[r²SCAN] Pb2Sb2Te3S2 in Cm: electron effective mass = 0.27 mₑ
[AM05] cubic AlAs: electron effective mass = 0.32 mₑ; vs expt.: electron mass = 0.35 m_e (zincblende, X minimum)
[rVV10] C4H10Se in P1: electron effective mass = 0.93 mₑ
[LDA] MgNi2Cl6 in C2/m: electron effective mass = 1.77 mₑ
[r²SCAN] RbMg4Sb3 in P4/mmm: electron effective mass = 0.38 mₑ
[PBEsol] SrCaS2O8 in R-3, +1.6% uniaxial strain along [0001]: electron effective mass = 0.49 mₑ
[PBEsol+D3] Na2InBO4 in I-4: electron effective mass = 0.41 mₑ
[r²SCAN] KLaHfTiO6 in F-43m (remark: doubtful): electron effective mass = 0.68 mₑ
[PBEsol] LiAg2TaSe4 in I-4, -4.5% uniaxial strain along [100] (remark: doubtful): electron effective mass = 0.73 mₑ
[EV93] C4Cl4S3 in P-1, at 2 GPa (remark: doubtful): electron effective mass = 1.74 mₑ
[PBEsol] NaHSe in P21/m, +2.25% shear strain between [001] and [010]: electron effective mass = 0.26 mₑ
[BEEF-vdW] C2As2F12N2Te4 in P21/c, at 4 GPa: electron effective mass = 1.30 mₑ